{"formula": "corundum (Al2O3)", "case": "C-Cl pair (CO–ClO), charge 0, spin 1/2, about C1 symmetry, nucleus: Al with 5 O at 1.78 to 2.03 Å and 1 Cl at 2.28 Å, 4.86 Å from the atom with the most spin", "xc": "DD-PBE0 on HSE06 geometries", "net spin on the atom (in its Voronoi cell) [electrons]": 0.013}
{"formula": "monoclinic Ga2O3", "case": "Ca-Li pair (CaGa–LiGa), charge -2, spin 1/2, on the Ga site with 4 O at a mean 1.84 Å and the Ga site with 6 O at a mean 2.00 Å, about C1 symmetry, nucleus: Ga with 4 O at 1.78 to 1.89 Å, 3.01 Å from the atom with the most spin", "xc": "DD-PBE0 on HSE06 geometries", "net spin on the atom (in its Voronoi cell) [electrons]": -0.001}
{"formula": "zircon-type HfSiO4", "case": "F-H pair (F(O)–H(i)), charge -1, spin 1/2, about C1 symmetry, nucleus: O with 1 Si at 1.65 Å and 2 Hf at 2.16 to 2.22 Å, 4.43 Å from the atom with the most spin", "xc": "r2SCAN on HSE06 geometries", "remark": "this charge is never the stable one", "net spin on the atom (in its Voronoi cell) [electrons]": 0.002}
{"formula": "hexagonal La2O3", "sg": "P-3m1", "case": "Ge-Ge pair (GeLa–GeLa), charge -1, spin 1/2, about C1 symmetry, nucleus: La with 7 O at 2.33 to 2.88 Å, 3.81 Å from the atom with the most spin", "xc": "r2SCAN on HSE06 geometries", "remark": "this charge is never the stable one", "net spin on the atom (in its Voronoi cell) [electrons]": 0.009}
{"formula": "ordered Hf0.5Zr0.5O2", "sg": "Pc", "case": "substitutional Fe impurity at the Hf site (FeHf), polar orthorhombic phase, Hf and Zr in alternate (001) planes, charge +1, spin 5/2, about C1 symmetry, nucleus: Zr with 7 O at 2.03 to 2.25 Å, 3.31 Å from the atom with the most spin", "xc": "r2SCAN on HSE06 geometries", "remark": "a lower, rearranged state exists", "net spin on the atom (in its Voronoi cell) [electrons]": 0.004}
{"formula": "4H-SiC", "sg": "P63mc", "case": "Tc on Si's site, 4H polytype, charge 0, spin 1/2, on the quasi-cubic site of Si, about C1 symmetry, nucleus: Tc with 4 C at 1.97 to 2.04 Å, part of the defect and with the most spin", "xc": "DD-PBE0 on HSE06 geometries", "net spin on the atom (in its Voronoi cell) [electrons]": 0.800}
{"formula": "baddeleyite-type HfO2", "case": "Sr-W pair (SrHf–WHf), charge -2, spin 1, about C1 symmetry, nucleus: W with 7 O at 1.95 to 2.24 Å, part of the defect and with the most spin", "xc": "DFT-HSE06", "net spin on the atom (in its Voronoi cell) [electrons]": 1.486, "net s spin on the atom (in its PAW sphere) [electrons]": 0.070, "net p spin on the atom (in its PAW sphere) [electrons]": 0.005, "net d spin on the atom (in its PAW sphere) [electrons]": 1.411, "net f spin on the atom (in its PAW sphere) [electrons]": 0.001}
{"formula": "GaAs", "case": "O-Si pair (OAs–SiAs), charge -1, spin 1/2, about C1 symmetry, nucleus: As with 4 Ga at 2.44 to 2.47 Å, 2.47 Å from the atom with the most spin", "xc": "r2SCAN on HSE06 geometries", "remark": "this charge is never the stable one", "net spin on the atom (in its Voronoi cell) [electrons]": 0.053}
{"formula": "β-Si3N4", "case": "Al-B pair (AlSi–BSi), charge -1, spin 1/2, about Cs symmetry, nucleus: Si with 4 N at 1.73 to 1.74 Å, 3.39 Å from the atom with the most spin, mean of 2 alike", "xc": "DD-PBE0 on HSE06 geometries", "net spin on the atom (in its Voronoi cell) [electrons]": 0.000}
{"formula": "monoclinic ZrO2", "sg": "P21/c", "case": "Al-Ta pair (AlZr–TaZr), charge -1, spin 1/2, about C1 symmetry, nucleus: Zr with 7 O at 2.06 to 2.34 Å, 3.24 Å from the atom with the most spin", "xc": "DD-PBE0 on HSE06 geometries", "net spin on the atom (in its Voronoi cell) [electrons]": 0.074}
{"formula": "InP", "case": "O-H pair (O(P)–H(i)), charge +1, spin 1/2, about C3v symmetry, nucleus: In with 1 H at 2.42 Å and 3 P at 2.54 Å, 2.42 Å from the atom with the most spin", "xc": "DD-PBE0 on HSE06 geometries", "remark": "this charge is never the stable one", "net spin on the atom (in its Voronoi cell) [electrons]": 0.215}
{"formula": "diamond cubic Si", "sg": "Fd-3m", "case": "interstitial Rh, charge +1, spin 1, about Td symmetry, nucleus: Si with 4 Si at 2.33 to 2.40 Å and 1 Rh at 2.48 Å, 2.48 Å from the atom with the most spin, mean of 4 alike", "xc": "DD-PBE0 on HSE06 geometries", "net spin on the atom (in its Voronoi cell) [electrons]": 0.103}
{"formula": "cubic Y2O3", "case": "substitutional Sn impurity at the Y site (SnY), charge -2, spin 1/2, on the Y site with 6 O at a mean 2.28 Å, about C3 symmetry, nucleus: Y with 6 O at 2.25 to 2.32 Å, 5.9 Å from the atom with the most spin, mean of 3 alike", "xc": "DD-PBE0 on HSE06 geometries", "remark": "this charge is never the stable one", "net spin on the atom (in its Voronoi cell) [electrons]": 0.001}
{"formula": "AlN", "case": "Si-Zn pair (SiAl–ZnAl), charge +1, spin 1/2, about C1 symmetry, nucleus: Si with 4 N at 1.74 to 1.79 Å, part of the defect, 3.76 Å from the atom with the most spin", "xc": "r2SCAN on HSE06 geometries", "net spin on the atom (in its Voronoi cell) [electrons]": 0.000}
{"formula": "rutile TiO2", "sg": "P42/mnm", "case": "vanadium (V, which isn't a vacancy) on Ti's site, charge -1, spin 1, about D2h symmetry, nucleus: Ti with 6 O at 1.93 to 2.00 Å, 3.57 Å from the atom with the most spin, mean of 4 alike", "xc": "DD-PBE0 on HSE06 geometries", "net spin on the atom (in its Voronoi cell) [electrons]": 0.006}
{"formula": "GaN", "case": "interstitial Mo atom (Mo(i)), charge +3, spin 3/2, about Cs symmetry, nucleus: Mo with 6 N at 2.04 to 2.45 Å and 5 Ga at 2.44 to 2.69 Å, part of the defect and with the most spin", "xc": "PBEsol on HSE06 geometries", "net spin on the atom (in its Voronoi cell) [electrons]": 1.916}
{"formula": "zircon (ZrSiO4)", "case": "H-H pair (H(i)–H(i)), charge -1, spin 1/2, about C1 symmetry, nucleus: Zr with 8 O at 2.19 to 2.33 Å and 1 H at 2.31 Å, with the most spin", "xc": "DFT-HSE06", "remark": "this charge is never the stable one", "net spin on the atom (in its Voronoi cell) [electrons]": 0.584, "net s spin on the atom (in its PAW sphere) [electrons]": 0.055, "net p spin on the atom (in its PAW sphere) [electrons]": -0.002, "net d spin on the atom (in its PAW sphere) [electrons]": 0.483, "net f spin on the atom (in its PAW sphere) [electrons]": 0.001}